First-principles data

## HfSn3Zr4C2 (Fmmm)
DFT (r2SCAN) results
atomic volume: 19.9 Å^3/atom

## trigonal Pb2MgI6 (P-31m, trigonal)
r2SCAN+D3(BJ) results
lowest zone-center optical phonon frequency (negative if imaginary): 15.02 cm^-1

## tetragonal TaAu (P4/mmm, tetragonal), 3/3 superlattice
DFT (r2SCAN) results
enthalpy of formation: -0.11 eV/atom

## cubic HfHgCu4 (F-43m, cubic)
r2SCAN+SOC results
enthalpy of formation: -0.17 eV/atom